Computed values

* rhombohedral Ce8Re13B12 (R-3m): r2SCAN shear modulus μ 86.4 GPa, Young's modulus 230 GPa, Poisson ratio (ν) 0.33, D_calc 12.9 g/cm^3, inverse volume compressibility 223 GPa, universal anisotropy factor AU 0.26
* tetragonal SrPd2SnSb (P4/nmm): r2SCAN ρ × λ (worst axis) 16.9 ×10⁻¹⁶ Ω m²
* Ca9O2F14 (P-3): r2SCAN E(VB) − E(VB−1) 0.00 eV
* monoclinic Ag3PdF7 (Cm): r2SCAN mean Bader atomic volume of silver 18.1 Å^3, mean Bader atomic volume of palladium 10.8 Å^3, mean Bader atomic volume of fluorine 12.8 Å^3